BaNb7O9 (space group P4/mmm)
functional: r²SCAN
density of states within about 0.4 eV of the Fermi level: 0.237 states/eV per atom

K2VBr6 (space group Fm-3m), alternating spin-up and spin-down (111) planes
functional: vdW-DF-cx
density of states within about 0.4 eV of the Fermi level: 0.463 states/eV per atom
largest spin moment on one atom: 1.069 μB

Ba3Sr2CaPd3Ag3 (space group C2), under biaxial strain of +2% in the (100) plane, other dimensions fixed
functional: TM
density of states within about 0.4 eV of the Fermi level: 0.536 states/eV per atom

orthorhombic TiNiSi (space group Pnma)
functional: r²SCAN
density of states within about 0.4 eV of the Fermi level: 0.477 states/eV per atom